compound; theory; remark; result
I-42d AgGaS2(103) on I-42d AgGaSe2(103); r²SCAN+rVV10 with HSE06 band edges; -; "valence-band edge of AgGaS2 above that of AgGaSe2 -0.456 eV; conduction-band edge of AgGaS2 above that of AgGaSe2 0.426 eV"
AgLaOS(102) [P4/nmm] on PrSF(001) [P4/nmm]; r²SCAN+rVV10 with HSE06 band edges; 4f levels left out; "valence-band edge of AgLaOS above that of PrSF 0.826 eV; conduction-band edge of AgLaOS above that of PrSF 1.14 eV"
WSe2(0001) [P6_3/mmc] on AlGa3N4(010) [Cm] [wurtzite (11-20)]; r²SCAN+rVV10 with HSE06 band edges; -; "valence-band edge of WSe2 above that of AlGa3N4 1.27 eV; conduction-band edge of WSe2 above that of AlGa3N4 -1.05 eV"
CaO(100) [Fm-3m] on Ca4Sb2O(001) [I4/mmm]; r²SCAN+rVV10 with HSE06 band edges; -; "valence-band edge of CaO above that of Ca4Sb2O -2.56 eV; conduction-band edge of CaO above that of Ca4Sb2O 1.38 eV"
PbS(100) [Fm-3m] on SnO(001) [P4/nmm]; r²SCAN+rVV10 with HSE06 band edges; -; "valence-band edge of PbS above that of SnO 0.00657 eV; conduction-band edge of PbS above that of SnO 0.208 eV"
Fm-3m KCl(100) on Fm-3m NaCl(100); r²SCAN+rVV10 with HSE06 band edges; -; "valence-band edge of KCl above that of NaCl 0.0677 eV; conduction-band edge of KCl above that of NaCl -0.0239 eV"
BP(110) [F-43m] on SnO2(100) [P4_2/mnm], fit 3; r²SCAN+rVV10 with HSE06 band edges; -; "valence-band edge of BP above that of SnO2 2.53 eV; conduction-band edge of BP above that of SnO2 1.63 eV"
HfO2(100) [Pca2_1] on ScAlN2(010) [Pmc2_1] [wurtzite (10-10)]; r²SCAN+rVV10 with HSE06 band edges; -; "valence-band edge of HfO2 above that of ScAlN2 -2.39 eV; conduction-band edge of HfO2 above that of ScAlN2 -0.557 eV"